Simulation summary

When a tantalum-for-aluminum substitution (Ta_Al) in AlN (aluminium nitride) (charge +1, spin 1/2, about Cs symmetry, nucleus: Al with 4 N at 1.87 to 1.89 Å, 3.22 Å from the atom with the most spin, mean of 2 alike) is calculated with HSE06, the quadrupole coupling eQVzz/h of ²⁷Al is -3.00 MHz, the field-gradient asymmetry η is 0.83, the net spin on the atom (in its Voronoi cell) is 0.008 electrons, the net s spin on the atom (in its PAW sphere) is 0.001 electrons, the net p spin on the atom (in its PAW sphere) is 0.002 electrons and the net d spin on the atom (in its PAW sphere) is 0.001 electrons. When a zinc-for-aluminum substitution adjacent to a carbon-for-aluminum substitution (Zn_Al–C_Al) in alpha-aluminium oxide (charge -1, spin 1/2, about C1 symmetry, nucleus: Al with 6 O at 1.75 to 2.12 Å, 3.09 Å from the atom with the most spin) is calculated with r²SCAN on HSE06 geometries (remark: the sign means little, as η is near 1), the quadrupole coupling eQVzz/h of ²⁷Al is -7.52 MHz.